Sn₅La₈S (#82)
functional: r2SCAN meta-GGA
net spin moment (with spin-orbit coupling): 0.94 μB per formula unit

CaSO₄ (#31)
functional: r2SCAN shifted to the HSE06 gap
refractive index at 589 nm (along a): 1.62
refractive index at 589 nm (along b): 1.64
refractive index at 589 nm (along c): 1.63
experiment: CaSO4 (γ (soluble anhydrite), P6222): refractive index 1.546 (at 589 nm, along c); CaSO4 (γ (soluble anhydrite), hexagonal, P6222): refractive index 1.505 (at 589 nm, in the basal plane, may retain under 0.05 H2O)

C7H7BBr2O4 (P-1)
functional: r2SCAN with spin–orbit coupling
valence spin splitting: 0.00 meV
valence spin splitting coefficient α: 0.00 eV Å
conduction spin splitting: 0.00 meV
conduction spin splitting coefficient α: 0.00 eV Å

Sn₂Ga₃CoY₃ (#189)
functional: r2SCAN meta-GGA
site moments (Co): 0.90 μB

Cs4UO5 (I4/m)
functional: r2SCAN meta-GGA
calculated band gap: 2.30 eV

C6H4N2O5 (P212121)
functional: r2SCAN meta-GGA
r2SCAN gap without the coupling: 2.31 eV

Y7Ni3 (P63mc)
functional: r2SCAN meta-GGA
field gradient Vzz (Ni): 6.48 ×10²¹ V/m²
field gradient's asymmetry (Ni): 0.16
quadrupole coupling size (Ni): 25.4 MHz
highest NQR line (Ni): 12.8 MHz

IrK₂CsH₆ (#225)
functional: r2SCAN meta-GGA
volume: 16.6 Å³ per atom